hydrogen-terminated Si(001)-2×1 surface with one carbon atom just beneath the reaction site, reaction H* + H* → H2(g) (recombinative desorption) at neighbouring atoms of two dimers in one row (Si-H and Si-H), 2.36 nm² supercell by transition-state theory on RPBE//r²SCAN+rVV10 (remark: r2SCAN+rVV10 missed its lab check on barriers) -> log10 of the rate constant in s⁻¹ at 400 °C -4.5, log10 of the rate constant in s⁻¹ at 600 °C -0.4, log10 of the rate constant in s⁻¹ at 800 °C 2.3, log10 of the rate constant in s⁻¹ at 1000 °C 4.1
Ta3B2 (space group P4/mbm), (100)-oriented single crystal, current in the (100) plane at 90° to [001], completely diffuse boundary scattering at the surfaces by r²SCAN + a Boltzmann size-effect model (remark: not checked against measurements; its bulk resistivity comes from a calculation that missed its lab check) -> line resistivity at 295 K (5 nm CD, aspect ratio 1) 58.1 uOhm cm, line resistivity at 295 K (10 nm CD, aspect ratio 1) 34.4 uOhm cm, line resistivity at 295 K (20 nm CD, aspect ratio 1) 22.3 uOhm cm